Computed values

At the HSE06 level, NaLi₂LaP₂ in No. 164 shows an effective mass of electrons of 0.43 m₀.
At the HSE12 level, MgCd₃Se₂Te₂ in No. 38 shows an effective mass of electrons of 0.14 m₀.